{"compound": "LaPtGa3", "space_group": "I4mm", "system": "(100) surface, 4.3 Å film", "method": "r²SCAN", "mean nearest-neighbour distance [Å]": 2.645, "film thickness measured between the outermost atomic centers [Å]": 2.799, "minimum interatomic distance [Å]": 2.526}
{"compound": "Zr4Ag", "space_group": "I4/m", "system": "(110) surface, 10.0 Å film", "method": "r²SCAN", "mean nearest-neighbour distance [Å]": 2.929, "film thickness measured between the outermost atomic centers [Å]": 8.464, "minimum interatomic distance [Å]": 2.845}
{"compound": "sodium azide", "space_group": "R-3m, No. 166", "system": "(10-10) surface plane, t_film = 8.4 Å", "method": "HSE", "mean nearest-neighbour distance [Å]": 1.456, "film thickness measured between the outermost atomic centers [Å]": 7.292, "minimum interatomic distance [Å]": 1.145}
{"compound": "FeCo2Pt", "system": "film with its surfaces parallel to the (100) planes, ca. 7 Å thick, outermost iron exchanged for manganese", "method": "GGA-PBEsol", "mean nearest-neighbour distance [Å]": 2.462, "thickness between the outermost atoms [Å]": 5.572, "nearest-neighbour distance from a substitution site to the rest of the slab [Å]": 2.570}
{"compound": "SrPdAgAs2", "space_group": "P4/nmm", "system": "(100) surface, 6.6 Å film", "method": "r²SCAN", "mean nearest-neighbour distance [Å]": 2.679, "film thickness measured between the outermost atomic centers [Å]": 4.991, "minimum interatomic distance [Å]": 2.437}
{"compound": "Ta3W5", "space_group": "P4/mmm, No. 123", "system": "(110) surface plane, t_film = 11.3 Å", "method": "r²SCAN", "mean nearest-neighbour distance [Å]": 2.711, "film thickness measured between the outermost atomic centers [Å]": 9.036, "minimum interatomic distance [Å]": 2.645}
{"compound": "Sr2SiF8", "space_group": "C2/m", "system": "(001) surface, 4.4 Å film", "method": "HSE", "mean nearest-neighbour distance [Å]": 1.906, "film thickness measured between the outermost atomic centers [Å]": 2.979, "minimum interatomic distance [Å]": 1.669}
{"compound": "neptunium dodecaboride", "space_group": "Fm-3m, No. 225", "system": "(001) surface plane, t_film = 3.7 Å", "method": "GGA-PBEsol", "mean nearest-neighbour distance [Å]": 1.752, "film thickness measured between the outermost atomic centers [Å]": 2.417, "minimum interatomic distance [Å]": 1.645}
{"compound": "Mg4RhCu", "space_group": "I422, No. 97", "system": "(100) surface plane, t_film = 9.5 Å", "method": "r²SCAN", "mean nearest-neighbour distance [Å]": 2.616, "film thickness measured between the outermost atomic centers [Å]": 8.292, "minimum interatomic distance [Å]": 2.584}
{"compound": "ordered Mg2.5Zn0.5Cu2", "space_group": "P4/mmm, No. 123", "system": "(110) surface plane, t_film = 8.8 Å", "method": "r²SCAN", "mean nearest-neighbour distance [Å]": 2.646, "film thickness measured between the outermost atomic centers [Å]": 7.545, "minimum interatomic distance [Å]": 2.586}
{"compound": "Ta2NbGa2", "space_group": "P4/mbm", "system": "(100) surface, 3.4 Å film", "method": "r²SCAN", "mean nearest-neighbour distance [Å]": 2.698, "film thickness measured between the outermost atomic centers [Å]": 2.502, "minimum interatomic distance [Å]": 2.686}
{"compound": "NpFe2Si2", "space_group": "I4/mmm, No. 139", "system": "(100) surface plane, t_film = 3.9 Å", "method": "GGA-PBEsol", "mean nearest-neighbour distance [Å]": 2.139, "film thickness measured between the outermost atomic centers [Å]": 3.059, "minimum interatomic distance [Å]": 2.045}
{"compound": "Y2RhAl4Ge2", "space_group": "I4/mmm, No. 139", "system": "(100) surface plane, t_film = 6.2 Å", "method": "r²SCAN", "mean nearest-neighbour distance [Å]": 2.636, "film thickness measured between the outermost atomic centers [Å]": 4.332, "minimum interatomic distance [Å]": 2.417}
{"compound": "Y3ZnGa2", "system": "film with its surfaces parallel to the (110) planes, ca. 10 Å thick, outermost gallium exchanged for indium", "method": "GGA-PBEsol", "mean nearest-neighbour distance [Å]": 3.015, "thickness between the outermost atoms [Å]": 7.634, "nearest-neighbour distance from a substitution site to the rest of the slab [Å]": 3.065}
{"compound": "LuPdAl", "space_group": "P-62m, No. 189", "system": "(10-10) surface plane, t_film = 12.4 Å", "method": "r²SCAN", "mean nearest-neighbour distance [Å]": 2.699, "film thickness measured between the outermost atomic centers [Å]": 11.05, "minimum interatomic distance [Å]": 2.580}
{"compound": "ordered HgSe0.6Te0.4", "space_group": "Imm2, No. 44", "system": "(100) surface plane, t_film = 8.9 Å", "method": "r²SCAN", "mean nearest-neighbour distance [Å]": 2.642, "film thickness measured between the outermost atomic centers [Å]": 7.599, "minimum interatomic distance [Å]": 2.590}